First-principles data

[MS-PBEl] Hf2N4NbZr in R-3m, lead-on-zirconium substitution (Pb(Zr)), 1/4 substitution: electronic DOS in a window of about ±0.4 eV centered on the Fermi energy = 0.327 states/eV per atom
[r²SCAN-L] SrPt5Sb in P-1: electronic DOS in a window of about ±0.4 eV centered on the Fermi energy = 0.642 states/eV per atom